Simulation summary

At the HSE06 on r2SCAN+rVV10 geometries level, Ce-doped orthorhombic Pbcn Hf0.5Zr0.5O2 with 6.25% of cation sites doped (film constrained in plane to the (001) net of the polar phase, biaxially strained by -3%, own lowest-energy orientation, alloy modeled by one Hf15Zr15Ce2O64 SQS) (remark: not checked against measurements) shows a highest filled level relative to the polar Pca21 film's (aligned at the anions) of -0.30 eV and a lowest empty level relative to the polar Pca21 film's (aligned at the anions) of -0.24 eV.